LDA gives GaAlPAs (R3m) a calculated bandgap of 1.2 eV.

GFN1-xTB (tight binding) predicts that CoNi3Si8 (Cmmm) has a volume of 15 Å³ per atom.

PBE gives a nanosheet of AlN a CBM depth below vacuum of 2.4 eV.

MACE-MPA-0 (machine-learned potential) gives BaSrTiSnO6 (Pmmm) a ΔE_f of -2.8 eV/atom.

PET-MAD-S 1.6 (machine-learned potential) gives Co2InSb (P21) (+1.5% uniaxial strain along [001]) a ΔE vs. the undeformed cell of 1.063 meV/atom and a uniaxial tensile stress (negative in compression) of 1.462 GPa.

PET-OMAD-S (machine-learned potential) gives NaPdPSe₄ (I4/mcm) a ΔE_f of -0.4 eV/atom.

PET-MAD-S 1.6 (machine-learned potential) gives perovskite SrTaNO₂ (I4/mcm) (biaxially strained by -2.4% in the (001) plane) a volume of 12 Å³ per atom.

HSE06@PBE gives Ba₃B₂As₄ (P2₁2₁2₁) (biaxially strained by -1% in the (010) plane) a calculated lowest direct band-gap energy E_dir of 1.964 eV.